Calculated properties

crystal	space group	system	theory	surface energy [J/m²]
orthorhombic InBAsP(100)	Pmn21	7.4-Å-thick slab	PET-MAD-S 1.6 (machine-learned potential)	0.68